Calculations on gaseous SiMeBr3 (name: tribromo(methyl)silane) with CCSD(T)//ωB97X-D3(BJ) (remark: not checked against measurements) yield a vertical ionization energy of 10.61 eV, an adiabatic ionization energy of 10.14 eV, an adiabatic electron affinity of 0.72 eV and an anion vertical detachment energy of 2.49 eV.
Calculations on the product complex of the gas-phase ligand exchange PtCl2(CO)2 + BH3 → PtHCl(CO)2 + BH2Cl (singlet) with r2SCAN-D4//ωB97X-D3(BJ) (remark: not checked against measurements) yield an enthalpy at 298 K relative to the separated reactants of -103.5 kJ/mol.
With DFT (r2SCAN), we obtain for a Zn atom (neighbours O at 1.91, 1.95 and 1.95 Å; nearest metal Zn at 2.77 Å; 3.96 Å from the defect) at an O vacancy holding one H (charge 0; as H on metal; the missing O was bonded to 4 Zn; nearest metals Zn at 1.8 Å, Zn at 1.8 Å, Zn at 2.2 Å, Zn at 2.7 Å and Zn at 3.3 Å) in amorphous Ga-Zn mixed oxide with a molar Ga-to-Zn ratio of 1:5 (remark: not checked against measurements; a learned potential made the glass; it may ionize in a larger cell; the isotropic part lacks core polarization; this form is never the stable one in HSE06) an isotropic ⁶⁷Zn hyperfine coupling of 177 MHz, a principal ⁶⁷Zn hyperfine value (smallest in size) of 167 MHz, a principal ⁶⁷Zn hyperfine value (middle in size) of 168 MHz and a principal ⁶⁷Zn hyperfine value (largest in size) of 197 MHz.
Calculations on hafnium substituting for gallium together with added hydrogen near the amorphous Al2O3/amorphous InGa3Zn2O8 interface (at a depth of 2.2 Å in amorphous InGa3Zn2O8 from interface 1) with HISS (remark: one site in one model; shallow levels aren't counted) yield a stable charge across the gap of amorphous InGa3Zn2O8 of 2 e.
Calculations on a pair made of a phosphorus-on-silicon substitution and a phosphorus-on-silicon substitution in β-trisilicon tetranitride (charge +1, spin 1/2, about C1 symmetry, nucleus: P with 4 N at 1.68 to 2.08 Å, part of the defect and with the most spin) with r2SCAN on HSE06 geometries (remark: this charge is never the stable one; the isotropic part lacks core polarization) yield an isotropic ³¹P hyperfine coupling a of 3210 MHz and an axial ³¹P hyperfine coupling b (A∥ = a + 2b) of 147 MHz.
Calculations on cyclo[C(CH2CH3)(SiI3)CHCHCHCH]* dissociation to (EtCp)* and SiI3* over Ru/Si-terminated RuSi(110) in the CsCl structure with optB88-vdW//rev-vdW-DF2 (remark: the same calculation in rev-vdW-DF2 missed its lab check; a lower path, on which other bonds change too, may exist; only an estimate, as no saddle converged) yield an activation barrier from the adsorbed reactant of 0.66 eV and an energy of the transition state relative to the gas-phase reactant of -0.81 eV.
Calculations on HfCp2Cl2 adsorbed on TiN(111), with a full layer of O in the places of the next N (not dissociated, surface concentration 1.08E14 cm-2) with rev-vdW-DF2 (remark: not checked against measurements; an idealized termination; a bond of the surface opens) yield an adsorption energy (negative if bound) of -0.77 eV.
Calculations on Mn substituting for Al at the Σ3 (111)[1-10] symmetric tilt grain boundary in IrAl with the CsCl structure (one impurity atom per 0.62 nm²) with RPBE (remark: not checked against measurements; the fracture surfaces are metastable) yield a Rice-Wang change in the work of separation per solute atom (negative if embrittling) (solute left where the cleavage finds it) of 0.34 eV.